Computed values

[PBEsol ΔSCF on r²SCAN+rVV10 geometries] bare m-ZrO2(-111) surface, surface Zr atom (bonded to 6 O, and to O of the adsorbate; 1.3 Å below the adsorbate-free surface's top heavy atom; one of 3 alike) beside intact adsorbed Si(OEt)4, coverage 0.75 per nm² (remark: its lab check passed, but had no case like this; less sure for a transition metal in a compound): core-level Zr 3d5/2 binding-energy shift (relative to the substrate's own line) = 0.14 eV